Q: What does transition-state theory on RPBE with r²SCAN+rVV10's prefactor give for an isolated copper adatom on Ru(0001) at full hydrogen coverage of the fcc hollows (remark: the same calculation in r2SCAN+rVV10 missed its lab check on barriers)?
A: The surface-diffusion hop rate per path, lowest-barrier direction, 25 °C is 2.1e+08 s⁻¹, the surface-diffusion hop rate per path, lowest-barrier direction, 100 °C is 1.4e+09 s⁻¹, the surface-diffusion hop rate per path, lowest-barrier direction, 250 °C is 1.2e+10 s⁻¹ and the surface-diffusion hop rate per path, lowest-barrier direction, 400 °C is 3.9e+10 s⁻¹.